First-principles data

Q: What does DFT (r2SCAN) give for Rb2PdSeS (space group C2/m, #12)?
A: The mean electronic relative permittivity is 5.411 and the long-wavelength refractive index (mean over directions) is 2.326.

Q: What does HLE16 give for Li6PO5I (space group F-43m, #216)?
A: The mean electronic relative permittivity is 2.601, the long-wavelength refractive index (mean over directions) is 1.613 and the birefringence (extraordinary less ordinary index) is 0.000.